First-principles data

PBEsol on HSE06 geometries predicts that Hg on Al's site in α-Al2O3 in R-3c (charge +1, spin 1, about C3 symmetry, nucleus: O with 3 Al at 1.87 to 2.03 Å and 1 Hg at 2.17 Å, 2.17 Å from the atom with the most spin, mean of 3 alike) has an isotropic ¹⁷O hyperfine coupling a of -16.9 MHz, an axial ¹⁷O hyperfine coupling b (A∥ = a + 2b) of -19.5 MHz, a quadrupole coupling eQVzz/h of ¹⁷O of -4.15 MHz and a net spin on the atom (in its Voronoi cell) of 0.232 electrons.
optB88-vdW//rev-vdW-DF2 predicts that the reaction CH3NC(CH2)N* → CH3NC(CH)N* + H* on Al/Cu-terminated θ-CuAl2(101) (remark: the same calculation in rev-vdW-DF2 missed its lab check) has an activation barrier from the adsorbed reactant of 1.11 eV.
r2SCAN+rVV10 predicts that the reaction In-O + HCl → In-Cl + H-O of one molecule with one In-O bond in In$_{2}$O$_{3}$ with an amorphous structure (at one 2.33 Å bond picked for a low transition state, with the attacked In bonded to 6 O, and the leaving O to 4 In at angles of 105°, 120° and 134° to the bond, before the molecule comes) (remark: a learned potential made the glass) has a Bader charge of the attacked In of 1.94 e and a Bader charge of the leaving O of -1.29 e.
r2SCAN on r2SCAN+rVV10 geometries gives a surface Hf atom (bonded to 4 O, and to 2 Cl of the adsorbate; 0.5 Å below the adsorbate-free surface's top heavy atom) beside intact adsorbed Cl2 on bare monoclinic-phase HfO$_{2}$ (001) substrate (θ = 0.95 nm⁻²) (remark: the surface is metastable, as it has a lower form; partly dissociated, with a bond stretched by over 18%; at best metastable, as a reacted form is lower; a bond of the surface opens) a Bader charge of Hf (ground state) of 2.58 e and a Bader charge of Hf (with the core hole, counting its charge) of 2.69 e.
DFT (r2SCAN) gives cubic hafnium carbide HfC in Fm-3m, #225 (under uniaxial tension along [111], all other stress components relaxed) a transverse strain (perpendicular to the load and to [1-10], at 15% tensile strain) of -2.0 %.
r2SCAN+rVV10 gives the reaction N2H4(g) + C2H5* → N2H3* + C2H6(g) (exchange with a surface group; the molecule's H atom bonds to the surface group's C atom, and the rest of the molecule stays on the surface) at a surface Ga atom on otherwise clean GaN(11-20) (a neighbouring N bears H, 1.14 nm² cell) (remark: not checked against measurements) an adsorption energy before reaction (negative if bound) of -2.12 eV, a reaction energy (from the separated reactants to the separated products) of -0.60 eV, a reaction energy (from the separated reactants to the separated products, at the best site found) of -1.28 eV, a reaction energy (from the separated reactants to the adsorbed products, before desorption) of -1.01 eV and a desorption energy of the gaseous product of 0.41 eV.
rev-vdW-DF2 gives a bilayer of α-In2Se3-type In2Te3 (fourfold side up) on α-In2Se3-type In2Te3 (fourfold side down) midway between AbBcA BaCcB and AbBcA CbAaC stacking (sites labeled bottom to top, uppercase for anions and lowercase for cations) (remark: not checked against measurements; a layer's own planes slip at some shifts, so it may keep its form only by symmetry; a layer's own planes begin to slip between the stable stackings; sensitive to the choice of valence shells) an energy relative to AbBcA BaCcB stacking of 33.03 meV per unit cell.
ωB97M-V//r2SCAN+rVV10 gives the etch step *TiCl2 + *O + HF(g) + HF(g) → *TiCl2-F + *O-H + HF(g), where F is shared with Ti (HF splitting its H-F bond over TiCl2 and O, with a second HF as the proton's relay) on chlorinated rutile TiO$_{2}$(110) surface with 2.6 terminal and 2.6 bridging Cl atoms per nm² (site with one Ti initially coordinated to four O (1.83, 1.84, 1.96, 2.01 Å) and two Cl (2.47, 2.50 Å), 1.15 nm² surface cell) (remark: not checked against measurements; a barrierless path may exist; a higher saddle may lie on the way; includes the strain of a crowded layer; other bonds change too; sensitive to the slab's thickness; the barrier may be largely the molecule's release from another site; the product isn't quite the equation's; the saddle covers only a later part of the step; the saddle covers only part of the step) a reverse barrier (from the adsorbed products) of 1.45 eV.